Calculated properties

crystal	space group	system	theory	ideal tensile strength σ$_{ideal}$ [GPa]	elongation at peak tensile stress [%]
SrNiF6	R-3	along: 1 0 0	r2SCAN+U	3.6	10